## W10Ge10Si9 (C2/m), no spin
r2SCAN results
atomic volume: 15.1 A^3/atom

## Ti3TaNbC4N (Cm)
r2SCAN results
formation enthalpy: -1.06 eV per atom

## RbInO2 (Pbca)
HSE06 results
formation enthalpy: -1.50 eV per atom

## Th5Be4Ga2Si5 (P-6m2)
r2SCAN results
formation enthalpy: -0.61 eV per atom